| Crystal | Symmetry | Functional | Result |
|---|---|---|---|
| NpF5 | C2/c | HSE06 hybrid DFT | theoretical electronic band gap 3.63 eV |
| Zr₃Mn₂Fe | P4/mmm | r2SCAN meta-GGA | unscreened plasma energy of the conduction electrons 4.87 eV; minimum unscreened plasma energy over polarizations 3.92 eV; ħω of the lowest plasmon 16.24 eV; LSPR quality factor −ε′/ε″ (λ = 633 nm) 0.06; fraction of incident sunlight absorbed by an opaque specimen 42 %; daylight transmittance of a 10 nm film 33 % |